{"compound": "beta-Si3N4", "system": "Ge_{Si}-V_{N} complex, charge 0, spin 1/2, on the N site with 3 Si at a mean 1.73 Å, about Cs symmetry, nucleus: N with 3 Si at 1.72 to 1.73 Å, 1.72 Å from the atom with the most spin, mean of 2 alike", "method": "r2SCAN on HSE06 geometries", "remark": "in a test radical the isotropic part was over 25% off the all-electron value", "isotropic ¹⁴N hyperfine coupling a [MHz]": 15.1, "axial ¹⁴N hyperfine coupling b (A∥ = a + 2b) [MHz]": 2.29}